First-principles data

Calculations on ordered Sn0.5Ge0.5Sb4Se7 (P2/m) with rev-vdW-DF2 yield a mean distance from the Se site to its first shell of neighbours of 2.914 Å. With PBE, we obtain for C2Mg2O3Se3 (C2) a mean distance from the Se site to its first shell of neighbours of 1.945 Å. Calculations on AlMgNaSe3 (C2/c) with r2SCAN yield a mean distance from the Se site to its first shell of neighbours of 2.300 Å. With PBE, we obtain for SbSe10Ta3 (Pm) a mean distance from the Se site to its first shell of neighbours of 2.694 Å.